{"compound": "Ir1 Sr1 Ta1 (100)", "space_group": "P4/nmm", "system": "11.3 Å film", "method": "PBEsol", "density of states within about 0.2 eV of the Fermi level [states/eV per atom]": 1.046}
{"compound": "Ti2SnPtS8", "space_group": "P3m1", "method": "HSE06", "computed widest gap near the Fermi level [eV]": 0.895, "computed gap between filled and empty levels [eV]": 0.895}
{"compound": "Ir1 K2 O4", "space_group": "C2/m", "system": "neutral missing O atom (VO) (next to 1 Ir), 28-atom cell, from the pure elements", "method": "MACE-MPA-0 (machine-learned potential)", "defect formation energy [eV]": 1.81}
{"compound": "PdSnSe2", "space_group": "R-3m", "method": "PET-OMat-S (machine-learned potential)", "volume [Å³/atom]": 22.1}
{"compound": "alpha-NiMoO4", "system": "Be replacing Ni (BeNi) (site 1 of 2), 1 in 4", "method": "PBEsol", "net spin moment of the cell [μB]": 6, "largest spin moment on one atom [μB]": 1.526}
{"compound": "L12 MnPt3", "space_group": "Pm-3m", "system": "(311) surface, 3.5 Å film", "method": "HSE06", "net moment [μB/atom]": 1.33}
{"compound": "Nb1 O5 V1", "space_group": "Pnma", "system": "Ge replacing O (Ge_O) (site 3 of 4), 1 in 20", "method": "r²SCAN+rVV10", "remark": "doubtful: differences from other cells or methods may come from unequal k-meshes, smearings or other settings", "largest spin moment on one atom [μB]": 1.425}
{"compound": "Cd1 Mg1 O3 Zn1", "space_group": "P2/m", "system": "neutral Mg-on-Zn antisite (MgZn) (site 1 of 2), 24-atom cell, from the pure elements", "method": "r2SCAN", "defect formation energy [eV]": -2.79}
{"compound": "Hg1 I2", "system": "Cd replacing Hg (CdHg) in a sheet, 1 in 8", "method": "HSE06", "computed widest gap near the Fermi level [eV]": 2.971, "computed gap between filled and empty levels [eV]": 2.971}
{"compound": "Al2 As1 Ga4 Sb5", "space_group": "P3m1", "system": "Bi replacing Sb (BiSb) (site 3 of 5), 1 in 20", "method": "M06-SX", "computed widest gap near the Fermi level [eV]": 0.241, "computed gap between filled and empty levels [eV]": 0.241}
{"compound": "Fe2 Ni6 Pd1", "system": "thin film exposing the (001) face, about 7 Å thick (on the ordered crystal's own axes), with Co for the outermost Ni", "method": "HSE06", "computed band gap [eV]": 0.00}
{"compound": "Ba2 O6 Ru1 Ti1", "space_group": "I4/mmm", "system": "neutral Ti-on-Ba antisite (TiBa), 30-atom cell, from the pure elements", "method": "BLYP", "remark": "doubtful: it includes the strain energy of another functional's geometry", "defect formation energy [eV]": 1.35}